First-principles data

1. α-alumina, C(O)-Mg(Al) associate, most favourable atomic arrangement for each defect charge: DD-r2SCAN (remark: not checked against measurements) lowest principal value of the elastic dipole (positive if it expands the crystal) (charge +1, Fermi level at the valence band top) 6.0 eV, middle principal value of the elastic dipole (positive if it expands the crystal) (charge +1, Fermi level at the valence band top) 12.4 eV, highest principal value of the elastic dipole (positive if it expands the crystal) (charge +1, Fermi level at the valence band top) 23.7 eV